trigonal Cs1 Rh1 Se2 (P-3m1); HSE06 hybrid DFT (remark: doubtful: it includes the strain energy of another functional's geometry); energy of formation: -0.86 eV per atom
trigonal Al1 Ga1 In2 P4 (P3m1); DFT (PBEsol); energy of formation: -0.31 eV per atom
LaScInN3 (Imm2); HSE06 hybrid DFT; energy of formation: -0.99 eV per atom
Ga5AsSb4 (R3m); DFT (PBEsol); energy of formation: -0.14 eV per atom
YGaF6 (Fm-3m); r2SCAN meta-GGA; energy of formation: -3.66 eV per atom
tetragonal Ge1 Mn4 Sn3 Sr4 (I4mm); PET-OMat-S (machine-learned potential) (remark: not the ground state); energy of formation: -0.26 eV per atom
orthorhombic O2 Sn1 (Pbca); N12 (remark: doubtful: it includes the strain energy of another functional's geometry); energy of formation: -1.59 eV per atom [experiment: O2 Sn1 (cassiterite, P42/mnm): formation enthalpy = -1.9956 eV/atom (298 K)]
tetragonal C2 Mo1 N2 Nb3 (P4/mmm); PET-OMat-S (machine-learned potential); energy of formation: -0.55 eV per atom
cubic Co1 Mn1 Rh1 Si1 (F-43m); MACE-MPA-0 (machine-learned potential); energy of formation: -0.48 eV per atom
SnSeS (I212121); PET-OMat-S+D3(BJ) (machine-learned potential) (remark: doubtful: it relaxed to a cell whose proportions differ from the given one's by over 8%); energy of formation: -0.36 eV per atom
monoclinic La1 Nb1 O6 Sr2 (C2/m); vdW-DF-cx (remark: doubtful: it includes the strain energy of another functional's geometry); energy of formation: -3.29 eV per atom
monoclinic Bi2 Te5 (C2/m); r2SCAN+D3(BJ); energy of formation: -0.04 eV per atom